Simulation summary

Compound, Symmetry, Method, m_e* [m₀]
PuZnKS₃, Cmcm, r2SCAN+rVV10, 4.30
C₁₅H₁₃ClN₂O₃, P1̄, r2SCAN+rVV10, 2.70
Ag₂Ba₂Se₃, C2/m, r2SCAN+rVV10, 0.24
C₂₀H₁₃N₃S, P1̄, r2SCAN+rVV10, 2.50
MnZnGeO₄, Pnma, r2SCAN+U, 0.34
NpY₃Tl₃Se₈, R3̄m, r2SCAN+rVV10, 4.30
C₆H₅F₃N₂OS, Pnma, r2SCAN+rVV10, 19.00
Rb2UAs2S6, C2/m, r2SCAN+rVV10, 32.00